According to r2SCAN, VCrNiIr intermetallic (Pmmm, orthorhombic) has an enthalpy of formation of -0.26 eV/atom.
According to r2SCAN+rVV10 shifted to the HSE06 gap, PuRbTeBr₂ (Cmcm, orthorhombic) has a long-wavelength index of refraction of 2.33, an electronic dielectric constant of 5.43, a refractive index at 589 nm of 2.13, a Δn(λ → ∞) of 0.555, a 589 nm birefringence of 0.184 and a lowest photon energy with direct absorption coefficient α_dir ≥ 1 μm⁻¹ of 1.19 eV.
According to r2SCAN+rVV10, MgPSeS₂ (C2/m, monoclinic) has an electron band mass of 0.64 m_e.
According to r2SCAN+rVV10, Sc4AsTe4 (C2/m) has an elastic stiffness C46 of -4.8 GPa.
According to r2SCAN, nickel cobalt sulfide (Ni₃Co₃S₈) (R3̄m, rhombohedral) has a Ni 3d orbital occupancy per atom of 8.5, a Ni 3d-band center vs. E_F (occupied states) of -2.74 eV, a Co 3d orbital occupancy per atom of 7.6, a Co 3d-band center vs. E_F (occupied states) of -2.36 eV, a S 3p orbital occupancy per atom of 4.6 and a S 3p-band center vs. E_F (occupied states) of -4.13 eV.
According to r2SCAN, SnZn₂SiAs₄ (I4̄2m, tetragonal) has an elastic stiffness C11 of 107 GPa, an elastic stiffness C12 of 51.2 GPa, an elastic stiffness C13 of 51.0 GPa, an elastic stiffness C33 of 107 GPa, an elastic stiffness C44 of 53.4 GPa and an elastic stiffness C66 of 55.0 GPa.
According to r2SCAN+U, sodium lithium cerium bromide (Na₂LiCeBr₆) (P2₁/c, monoclinic) has a theoretical energy gap of 2.14 eV.
According to r2SCAN+rVV10, ordered Hf₀.₅Ti₀.₅Se₂ (P2/m, monoclinic) has an elastic stiffness C11 of 39.3 GPa, an elastic stiffness C12 of 9.9 GPa, an elastic stiffness C13 of 10.2 GPa, an elastic stiffness C22 of 125 GPa, an elastic stiffness C23 of 26.6 GPa and an elastic stiffness C33 of 127 GPa.